{"compound": "AlN", "system": "(Zn_Al + Ge_Al) complex, charge 0", "method": "r²SCAN", "remark": "such values missed their lab check", "initial-state N 1s binding-energy shift from the perfect crystal (one atom 1.2 Å from the defect's centre) [eV]": 0.54, "initial-state N 1s binding-energy shift from the perfect crystal (one atom 2.4 Å from the defect's centre) [eV]": 0.95, "initial-state N 1s binding-energy shift from the perfect crystal (one atom 2.5 Å from the defect's centre, the 3rd highest in value of 3 sorts there) [eV]": -0.45, "initial-state N 1s binding-energy shift from the perfect crystal (one atom 2.5 Å from the defect's centre, the 2nd highest in value of 3 sorts there) [eV]": -0.37, "initial-state N 1s binding-energy shift from the perfect crystal (one atom 2.5 Å from the defect's centre, the highest in value of 3 sorts there) [eV]": 0.93, "initial-state N 1s binding-energy shift from the perfect crystal (one atom 3.3 Å from the defect's centre) [eV]": 0.88}
{"compound": "Ge atom occupying an Ru site in amorphous Ru50Ti50", "system": "mean over sites", "method": "RPBE on r2SCAN geometries", "remark": "not checked against measurements; a learned potential made the glass", "substitution energy (against bulk Ge and bulk Ru) [eV]": -0.52}